{"compound": "Ru(0001)-(2×2) with 0.25 ML of O in hcp sites", "system": "C atom (bonded to 3 H and C; 2.1 Å above the adsorbate-free surface's top heavy atom) of intact adsorbed acetylacetone (enol), θ = 0.99 nm⁻²", "method": "r2SCAN ΔSCF on r2SCAN+rVV10 geometries", "remark": "its lab check passed, but had no case like this", "C 1s binding energy (referenced to the Fermi level, calibrated to one measured line) [eV]": 284.67}
{"compound": "gaseous 3-hexyne", "system": "C atom (bonded to 3 H and C; one of 2 alike), free molecule", "method": "PBEsol ΔSCF on r2SCAN+rVV10 geometries", "vacuum-referenced C 1s core-level binding energy calibrated against one experimental peak [eV]": 290.61, "C 1s binding energy shift relative to C bonded to 4 H in gas-phase CH4 [eV]": -0.23}
{"compound": "clean (110) surface of molybdenum", "system": "C atom (bonded to O and Mo, and to 3 Mo of the surface; C-O 1.36 Å, C-Mo 2.51 Å, C-surface Mo 2.02 to 2.28 Å; one of 2 alike) of intact adsorbed Mo(CO)6, θ = 0.89 nm⁻²", "method": "PBEsol ΔSCF on r2SCAN+rVV10 geometries", "remark": "its lab check passed, but had no case like this; partly dissociated, with a bond stretched by over 18%", "C 1s binding energy (referenced to the Fermi level, calibrated to one measured line) [eV]": 284.54}
{"compound": "TMS-functionalized α-cristobalite SiO2(101) with 2.4 O-TMS and 2.4 OH per nm²", "system": "C atom (in C2H6N; bonded to 3 H and N; C-N 1.46 Å; one of 2 alike) of reacted Sn(NMe2)4 (split into C4H12N2Sn (with no bond to the surface), C2H6N (on Si) and C3H9N (with CH3 from the slab, with no bond to the surface)), θ = 0.61 nm⁻²", "method": "PBEsol ΔSCF on r2SCAN+rVV10 geometries", "remark": "its lab check passed, but had no case like this; one of several forms of this termination; other products may be lower", "binding energy E_b of the carbon 1s level with respect to the vacuum level of the surface without adsorbates (calibrated to one measured line) [eV]": 290.65}
{"compound": "clean (111) surface of rhodium", "system": "C atom (bonded to O and 2 C, and to Rh of the surface; C-O 1.36 Å, C-C 1.47 to 1.51 Å, C-surface Rh 2.16 Å) of intact adsorbed acetylacetone (enol), θ = 1.01 nm⁻²", "method": "PBEsol ΔSCF on r2SCAN+rVV10 geometries", "remark": "its lab check passed, but had no case like this", "C 1s binding energy (referenced to the Fermi level, calibrated to one measured line) [eV]": 285.31}
{"compound": "amorphous HfO2 with 6.7 OH groups/nm²", "system": "C atom (bonded to 3 H and O) of intact adsorbed MeOH, θ = 0.84 nm⁻²", "method": "r2SCAN ΔSCF on r2SCAN+rVV10 geometries", "remark": "its lab check passed, but had no case like this; one small patch, and a learned potential made the glass", "binding energy E_b of the carbon 1s level with respect to the vacuum level of the surface without adsorbates (calibrated to one measured line) [eV]": 291.25}
{"compound": "gaseous trimethoxo(pentamethylcyclopentadienyl)titanium (Ti(C5Me5)(OMe)3)", "system": "C atom (bonded to 3 C and Ti; one of 5 alike), free molecule", "method": "PBEsol ΔSCF on r2SCAN+rVV10 geometries", "vacuum-referenced C 1s core-level binding energy calibrated against one experimental peak [eV]": 289.71, "C 1s binding energy shift relative to C bonded to 4 H in gas-phase CH4 [eV]": -1.13}
{"compound": "bare CoSi2(111), ending in a Si-Co-Si trilayer", "system": "C atom (bonded to 2 H, C and Al, and to Co of the surface) of intact adsorbed AlEt3, coverage 0.91 per nm²", "method": "PBEsol ΔSCF on r2SCAN+rVV10 geometries", "remark": "its lab check passed, but had no case like this; at best metastable, as a reacted form is lower", "C 1s binding energy (referenced to the Fermi level, calibrated to one measured line) [eV]": 284.12}
{"compound": "clean (110) surface of tungsten", "system": "C atom (bonded to 3 H and C; C-C 1.51 Å) of intact adsorbed acetone, θ = 0.88 nm⁻²", "method": "RPBE ΔSCF on r2SCAN+rVV10 geometries", "remark": "its lab check passed, but had no case like this", "C 1s binding energy (referenced to the Fermi level, calibrated to one measured line) [eV]": 284.52}
{"compound": "bare TiN(100)", "system": "C atom (bonded to H, O and 2 C) of intact adsorbed AlMe2(OiPr), coverage 0.86 per nm²", "method": "RPBE ΔSCF on r2SCAN+rVV10 geometries", "remark": "its lab check passed, but had no case like this; the hole is probably overscreened in this small cell", "C 1s binding energy (referenced to the Fermi level, calibrated to one measured line) [eV]": 287.70}
{"compound": "clean RuAl(110) surface", "system": "C atom (in CO; bonded to O, and to 2 Ru and Al of the surface) of reacted Mo(CO)6 (split into C5MoO5 (on Al and Ru) and CO (on Al and Ru)), θ = 1.00 nm⁻²", "method": "RPBE ΔSCF on r2SCAN+rVV10 geometries", "remark": "its lab check passed, but had no case like this; other products may be lower", "C 1s binding energy (referenced to the Fermi level, calibrated to one measured line) [eV]": 285.43}
{"compound": "clean (0001) surface of cobalt", "system": "C atom (in C3H7ClSi; bonded to 2 H, C and Si) of reacted Si(nPr)Cl3 (split into C3H7ClSi (on Co) and 2 × Cl (on Co)), θ = 1.19 nm⁻²", "method": "RPBE ΔSCF on r2SCAN+rVV10 geometries", "remark": "its lab check passed, but had no case like this; other products may be lower", "C 1s binding energy (referenced to the Fermi level, calibrated to one measured line) [eV]": 283.92}
{"compound": "gaseous trimethoxy(methyl)silane (SiMe(OMe)3)", "system": "C atom (bonded to 3 H and O; one of 3 alike), free molecule", "method": "HSE06 ΔSCF on r2SCAN+rVV10 geometries", "vacuum-referenced C 1s core-level binding energy calibrated against one experimental peak [eV]": 292.22, "C 1s binding energy shift relative to C bonded to 4 H in gas-phase CH4 [eV]": 1.38}
{"compound": "amorphous InGaZnO4 with 6.9 OH per nm²", "system": "C atom (bonded to 3 H and C; one of 2 alike) of intact adsorbed iPrOH, coverage 0.86 per nm²", "method": "r2SCAN ΔSCF on r2SCAN+rVV10 geometries", "remark": "its lab check passed, but had no case like this; one small patch, and a learned potential made the glass; the surface is metastable, as it has a lower form", "binding energy E_b of the carbon 1s level with respect to the vacuum level of the surface without adsorbates (calibrated to one measured line) [eV]": 290.15}
{"compound": "2×1-reconstructed Si(100) slab with both atoms of every dimer singly H-terminated", "system": "C atom (in C3H7Cl2Si; bonded to 2 H, C and Si) of the adsorbed product of the step Si-H* + Si(nPr)Cl3 → Si-Si(nPr)Cl2* + HCl, θ = 0.85 nm⁻²", "method": "PBEsol ΔSCF on r2SCAN+rVV10 geometries", "remark": "its lab check passed, but had no case like this; the product may have lower forms", "binding energy E_b of the carbon 1s level with respect to the vacuum level of the surface without adsorbates (calibrated to one measured line) [eV]": 289.05}
{"compound": "clean GaN(10-10) surface", "system": "C atom (in C6H18HfN3; bonded to 3 H and N; one of 6 alike) of the adsorbed product of the step Hf(NMe2)4 → Hf(NMe2)3* + NMe2*, θ = 1.01 nm⁻²", "method": "HSE06 ΔSCF on r2SCAN+rVV10 geometries", "remark": "its lab check passed, but had no case like this; the product may have lower forms", "binding energy E_b of the carbon 1s level with respect to the vacuum level of the surface without adsorbates (calibrated to one measured line) [eV]": 291.35}
{"compound": "hydroxylated α-Al2O3(0001) slab carrying 15.3 bridging OH groups per square nanometer of surface", "system": "C atom (in a molecule with no bond to the surface; bonded to 2 O and C) of intact adsorbed acetic acid, θ = 0.73 nm⁻²", "method": "HSE06 ΔSCF on r2SCAN+rVV10 geometries", "remark": "less sure, as electrons probably drifted into a level that the hole pulls down", "binding energy E_b of the carbon 1s level with respect to the vacuum level of the surface without adsorbates (calibrated to one measured line) [eV]": 293.88}
{"compound": "clean C54-TiSi2(001)", "system": "C atom (bonded to H, 2 C and Co; one of 5 alike) of intact adsorbed CoCp(CO)2, θ = 0.64 nm⁻²", "method": "RPBE ΔSCF on r2SCAN+rVV10 geometries", "remark": "its lab check passed, but had no case like this; the thin slab distorts; the surface is metastable, as it has a lower form; at best metastable, as a reacted form is lower; a bond of the surface opens", "C 1s binding energy (referenced to the Fermi level, calibrated to one measured line) [eV]": 284.83}
{"compound": "clean AlN(10-10) surface", "system": "C atom (bonded to 3 H and Al) of intact adsorbed AlMe2Cl, θ = 1.08 nm⁻²", "method": "HSE06 ΔSCF on r2SCAN+rVV10 geometries", "remark": "its lab check passed, but had no case like this; at best metastable, as a reacted form is lower", "binding energy E_b of the carbon 1s level with respect to the vacuum level of the surface without adsorbates (calibrated to one measured line) [eV]": 288.76}
{"compound": "sandwich of non-crystalline HfO2 between TiN(001) slabs (oxygen content raised by 5.2 atoms per nm²)", "system": "added C atom (bonded to 1 N at 1.37 Å and 5 Ti at 2.08 to 2.24 Å; in the electrode's outer plane) at C on O's site (in the electrode's outer plane) in a stack", "method": "PBEsol ΔSCF on r2SCAN geometries", "remark": "atoms' shifts narrowly missed their lab check; one small model of the interface; the stack has a lower, rebuilt form; includes a wider rearrangement of the stack; atoms move off their sites; the oxide's binding energies are probably too high", "C 1s binding energy relative to the Fermi level, calibrated to one measured line [eV]": 283.67}
{"compound": "β-Si3N4(0001) (6.0 NH2/nm², 6.0 NH/nm²)", "system": "C atom (in C10H14IrO4; bonded to H and 2 C; one of 2 alike) of the adsorbed product of the step N-H* + Ir(acac)3 → N-Ir(acac)2* + Hacac, θ = 0.67 nm⁻²", "method": "r2SCAN ΔSCF on r2SCAN+rVV10 geometries", "remark": "its lab check passed, but had no case like this; the product may have lower forms; less sure, as electrons probably drifted into a level that the hole pulls down", "binding energy E_b of the carbon 1s level with respect to the vacuum level of the surface without adsorbates (calibrated to one measured line) [eV]": 288.51}
{"compound": "gaseous dimethylcadmium (CdMe2)", "system": "C atom (bonded to 3 H and Cd; one of 2 alike), isolated molecule", "method": "PBEsol ΔSCF on r2SCAN+rVV10 geometries", "remark": "its lab check passed, but lacked some of these elements", "vacuum-referenced C 1s core-level binding energy calibrated against one experimental peak [eV]": 289.51, "C 1s binding energy shift relative to C bonded to 4 H in gas-phase CH4 [eV]": -1.33}
{"compound": "gaseous 1-dimethylamino-2-methyl-2-propanol (Hdmamp)", "system": "C atom (bonded to O and 3 C), free molecule", "method": "RPBE ΔSCF on r2SCAN+rVV10 geometries", "vacuum-referenced C 1s core-level binding energy calibrated against one experimental peak [eV]": 291.71, "C 1s binding energy shift relative to C bonded to 4 H in gas-phase CH4 [eV]": 0.87}
{"compound": "hydroxylated wurtzite ZnO(0001) (5.6 bridging OH/nm²)", "system": "C atom (bonded to 3 H and C) of intact adsorbed EtOH, θ = 0.92 nm⁻²", "method": "PBEsol ΔSCF on r2SCAN+rVV10 geometries", "remark": "the slab has an unscreened polarization field; the slab's own field lowers the top's lines by roughly 0.2 eV against the substrate's; at best metastable, as a reacted form is lower; a bond of the surface opens", "binding energy E_b of the carbon 1s level with respect to the vacuum level of the surface without adsorbates (calibrated to one measured line) [eV]": 288.63}
{"compound": "NiSi(010) (clean surface, Pnma indexing, b = shortest axis)", "system": "C atom (bonded to 3 H and N; one of 6 alike) of intact adsorbed SiH(NMe2)3, θ = 0.89 nm⁻²", "method": "RPBE ΔSCF on r2SCAN+rVV10 geometries", "remark": "its lab check passed, but had no case like this; the thin slab distorts; the surface is metastable, as it has a lower form; at best metastable, as a reacted form is lower; the hole is probably overscreened in this small cell; a charge-transfer final state, so the main line may lie higher", "C 1s binding energy (referenced to the Fermi level, calibrated to one measured line) [eV]": 286.57}
{"compound": "clean NiAl(110) surface", "system": "C atom (in CF; bonded to F, and to 2 Ni and 2 Al of the surface) of reacted CF2 (split into CF (on Al and Ni) and F (on Al)), θ = 1.08 nm⁻²", "method": "PBEsol ΔSCF on r2SCAN+rVV10 geometries", "remark": "its lab check passed, but had no case like this; other products may be lower", "C 1s binding energy (referenced to the Fermi level, calibrated to one measured line) [eV]": 284.71}
{"compound": "clean (0001) surface of hexagonal La2O3", "system": "C atom (in C2H6N; bonded to 3 H and N, and to La of the surface) of the adsorbed product of the step SiMe3(NMe2) → SiMe3* + NMe2*, θ = 0.83 nm⁻²", "method": "PBEsol ΔSCF on r2SCAN+rVV10 geometries", "remark": "its lab check passed, but had no case like this; the product may have lower forms; a little less sure, as it converged slowly", "binding energy E_b of the carbon 1s level with respect to the vacuum level of the surface without adsorbates (calibrated to one measured line) [eV]": 290.24}
{"compound": "bare InP(110)", "system": "C atom (bonded to O and 2 C; one of 2 alike) of intact adsorbed acetylacetone (enol), coverage 0.68 per nm²", "method": "r2SCAN ΔSCF on r2SCAN+rVV10 geometries", "remark": "its lab check passed, but had no case like this; less sure, as electrons probably drifted into a level that the hole pulls down", "binding energy E_b of the carbon 1s level with respect to the vacuum level of the surface without adsorbates (calibrated to one measured line) [eV]": 291.89}
{"compound": "gaseous trimethylsilane (SiHMe3)", "system": "C atom (bonded to 3 H and Si; one of 3 alike), isolated molecule", "method": "RPBE ΔSCF on r2SCAN+rVV10 geometries", "vacuum-referenced C 1s core-level binding energy calibrated against one experimental peak [eV]": 289.91, "C 1s binding energy shift relative to C bonded to 4 H in gas-phase CH4 [eV]": -0.93}
{"compound": "clean (111) surface of copper", "system": "C atom (bonded to 3 H and Al; one of 2 alike) of intact adsorbed AlMe3, θ = 1.14 nm⁻²", "method": "PBEsol ΔSCF on r2SCAN+rVV10 geometries", "remark": "its lab check passed, but had no case like this", "C 1s binding energy (referenced to the Fermi level, calibrated to one measured line) [eV]": 282.93}